First-principles data

When Ni2 Ru1 W1 in I-4m2, tetragonal is calculated with WC (remark: doubtful: it includes the strain energy of another functional's geometry), the formation enthalpy is -0.1 eV/atom.

When Hg3 S2 Se1 in P63mc, hexagonal is calculated with BEEF-vdW, the formation enthalpy is -0.1 eV/atom.

We ran r2SCAN+SOC on Au2 S1 Sn1 Te3 Zn1 in Cm, monoclinic (remark: doubtful: it includes the strain energy of another functional's geometry) and found that its formation enthalpy is -0.2 eV/atom.

We ran DFT-PBEsol on Be2 Cd2 S3 Se1 in Pm, monoclinic and found that its formation enthalpy is -0.8 eV/atom.

We ran PET-OMAD-S (machine-learned potential) on Ta2SiGe in Amm2 and found that its formation enthalpy is -0.3 eV/atom.

We ran vdW-DF-cx on C2 Cd1 S1 Sc4 in P-6m2, hexagonal (remark: doubtful: it includes the strain energy of another functional's geometry) and found that its formation enthalpy is -1.0 eV/atom.

When Ge1 Pt1 Sr1 Zn2 in I4mm, tetragonal is calculated with DFT (LDA), the formation enthalpy is -0.6 eV/atom.

We ran DFT (r2SCAN) on As1 Ge1 Ta1 in P3212, trigonal and found that its formation enthalpy is -0.1 eV/atom.

When Ba2Ca8ZnCd in I4/mmm is calculated with DFT-PBEsol, the formation enthalpy is -0.1 eV/atom.

When F4 Li1 Mg1 Tl1 in I4mm, tetragonal is calculated with rSCAN (remark: doubtful: it includes the strain energy of another functional's geometry), the formation enthalpy is -2.9 eV/atom.

When As2 Ba1 La1 Ni2 in P-3m1, trigonal is calculated with PET-OMat-S (machine-learned potential), the formation enthalpy is -0.9 eV/atom.

When Ni1 Sc2 Zn1 in P4/mmm, tetragonal is calculated with DFT (r2SCAN), the formation enthalpy is -0.5 eV/atom.

When Br6 Ge1 Sr1 in Fm-3m, cubic is calculated with DFT (LDA) (remark: doubtful: it includes the strain energy of another functional's geometry), the formation enthalpy is -1.1 eV/atom.

When titanium orthosilicate in Cmmm, orthorhombic is calculated with vdW-DF2 (remark: doubtful: it includes the strain energy of another functional's geometry), the formation enthalpy is -2.9 eV/atom.

When Cd2 Hg2 Se1 Te3 in Pmm2, orthorhombic is calculated with DFT-PBEsol, the formation enthalpy is -0.3 eV/atom.

When Ag2 Cu1 In1 in Pmmm, orthorhombic is calculated with PET-OMat-S (machine-learned potential) (remark: doubtful), the formation enthalpy is 0.0 eV/atom.

When Be1 Hg1 S2 in Pmc21, orthorhombic is calculated with r2SCAN+SOC, the formation enthalpy is -0.7 eV/atom.

When Mg2CdO3 in C2/c is calculated with optB86b-vdW (remark: doubtful: it includes the strain energy of another functional's geometry), the formation enthalpy is -2.3 eV/atom.

We ran DFT (r2SCAN) on Ba2 Ga4 S3 Se1 Te4 in Pm, monoclinic and found that its formation enthalpy is -1.1 eV/atom.

We ran hybrid DFT (HSE06) on Mo2 Se2 Te4 W1 in P-6m2, hexagonal (remark: doubtful: it includes the strain energy of another functional's geometry) and found that its formation enthalpy is -0.4 eV/atom.

When Ag1 Ba2 N1 Ni1 in P4/mmm, tetragonal is calculated with DFT-PBEsol, the formation enthalpy is -0.4 eV/atom.

We ran RPA@PBEsol on Ir1 Ni1 Si2 Zr1 in I-4m2, tetragonal (remark: doubtful: it includes the strain energy of another functional's geometry) and found that its formation enthalpy is -0.8 eV/atom.

When C1 N4 V2 W3 in P3m1, trigonal is calculated with AM05 (remark: doubtful: it includes the strain energy of another functional's geometry), the formation enthalpy is -0.8 eV/atom.

When Bi2 La1 P1 Sb1 Y3 in Pm, monoclinic is calculated with r2SCAN+D3(BJ), the formation enthalpy is -1.4 eV/atom.